[r2SCAN] ordered AlAs₀.₂₅Sb₀.₇₅ (space group Amm2): hole effective mass (harmonic mean over directions) = 0.219 m₀
[vdW-DF2] ordered LiIn₀.₅Al₀.₅Se₀.₅S₁.₅ (space group P1): Li₂InAlSe₄–Li₂InAlS₄ mixing energy (I4̄ endmembers as reference) = 3.642 meV per atom